DFT results

* Mg₂CdS₃ (Fdd2): r2SCAN meta-GGA largest longitudinal component of the piezoelectric stress tensor in any direction 0.35 C m⁻², largest longitudinal piezoelectric modulus d 5.9 pC/N, largest shear piezoelectric modulus d 10.4 pC/N, absolute hydrostatic piezoelectric constant dh 0.0 pC/N, effective g33 along the optimum direction 90.3 mV m/N, largest electromechanical coupling k_t² 1.9 %
* HfTiS₄ (C2/m): r2SCAN+rVV10 (remark: without LO-TO splitting) highest Γ-point phonon frequency 353 cm^-1
* BaPt₂S₃ (P4₁2₁2), mobile holes (h⁺): HSE06 + SOC Seebeck coefficient S at T = 600 K and doping concentration 1e+18 cm⁻³ 652 uV/K, Seebeck coefficient S at T = 600 K and doping concentration 1e+19 cm⁻³ 455 uV/K, Seebeck coefficient S at T = 600 K and doping concentration 1e+20 cm⁻³ 269 uV/K, Seebeck coefficient S at T = 600 K and doping concentration 1e+21 cm⁻³ 132 uV/K
* alpha-SbO₂: r2SCAN meta-GGA (remark: signs depend on the cell's orientation) ionic contribution to the Pockels coefficient r51 -1.51 pm/V, ionic contribution to the Pockels coefficient r23 1.25 pm/V, ionic contribution to the Pockels coefficient r33 1.14 pm/V, ionic contribution to the Pockels coefficient r42 0.36 pm/V, ionic contribution to the Pockels coefficient r13 0.13 pm/V